Calculated properties

P-6m2 WN(10-12) on F-43m ZnSe(100)
functional: r2SCAN+rVV10
shortest distance across the interface: 2.48 Å
interface dipole potential: -1.83 eV

Ba3SnO(100) [Pm-3m] on a Ba2HfS4(001) [I4/mmm] substrate
functional: r2SCAN+rVV10
shortest distance across the interface: 3.09 Å
interface dipole potential: 0.309 eV

Ti2AlC(0001) [P6_3/mmc] on a C(111) [Fd-3m] substrate
functional: r2SCAN+rVV10
shortest distance across the interface: 2.08 Å

Pt(100) [Fm-3m] on a Sb2Se3(100) [Pnma] substrate
functional: r2SCAN+rVV10
shortest distance across the interface: 2.42 Å
interface dipole potential: 0.545 eV

TbHg(110) [Pm-3m] on a Cu2GeS3(010) [Cc] substrate
functional: r2SCAN+rVV10
shortest distance across the interface: 2.67 Å
interface dipole potential: -1.08 eV

SrAg5(10-10) [P6/mmm] on a CaMg2N2(0001) [P-3m1] substrate
functional: r2SCAN+rVV10
shortest distance across the interface: 2.45 Å
interface dipole potential: 1.16 eV

MoP(10-10) [P-6m2] on a BaTe(100) [Fm-3m] substrate
functional: r2SCAN+rVV10
shortest distance across the interface: 2.70 Å
interface dipole potential: 1.71 eV

P42/mnm IrO2(110) on Ibam Ba2ZnSb2(010)
functional: r2SCAN+rVV10
shortest distance across the interface: 2.23 Å
interface dipole potential: 3.43 eV

TiN(100) [Fm-3m] on a Cu2ZnSiS4(010) [Pmn2_1] substrate
functional: r2SCAN+rVV10
shortest distance across the interface: 2.00 Å
interface dipole potential: -0.753 eV

Ge4As2Te7(0001) [R-3m] on a Ge(111) [Fd-3m] substrate
functional: r2SCAN+rVV10
shortest distance across the interface: 3.23 Å

VN(100) [Fm-3m] on a CsS(101) [Immm] substrate
functional: r2SCAN+rVV10
shortest distance across the interface: 2.58 Å
interface dipole potential: 3.03 eV

Au(100) [Fm-3m] on a Ba2PdF6(100) [Cmce] substrate
functional: r2SCAN+rVV10
shortest distance across the interface: 2.41 Å
interface dipole potential: 0.439 eV